| Crystal | Case | Theory | Remark | Decadic logarithm of the Eyring–Polanyi rate per bond in s⁻¹ at 80 °C with etchant at 1 mol dm⁻³ | Decadic logarithm of the Eyring–Polanyi rate per bond in s⁻¹ at 160 °C with etchant at 1 mol dm⁻³ |
|---|---|---|---|---|---|
| the aqueous cleavage of the Si-O bond of Si-OH at a corner of the cage Si4O6, whose other corners bear H (a cluster model of SiO2) by water (helped by H3PO4) | 3 further explicit waters, etchant at 1 mol/L, associative path | r2SCAN-D4/SMD//B3LYP-D4 | this method missed its lab check; the change with temperature is unreliable; a structure keeps a stray imaginary mode | 4.0 | 3.7 |